Task: estimate the GFN1-xTB (tight binding) result for SnSi3 in Pmm2.
Answer: volume 24.0 Å³/atom

Q: What does LDA+U give for orthorhombic CoO6Pt3 in Cmmm, #65 (external pressure of 8 GPa) (remark: not the ground state)?
A: The net moment is 0.30 μB/atom.

Q: What does WC give for cubic Fe4HfPd in F-43m, #216?
A: The net moment is 1.37 μB/atom.

Q: What does GGA-PBEsol give for monoclinic AgAlSTe in Cc, #9 (remark: doubtful)?
A: The mean electronic relative permittivity is 7.786 and the long-wavelength refractive index (mean over directions) is 2.790.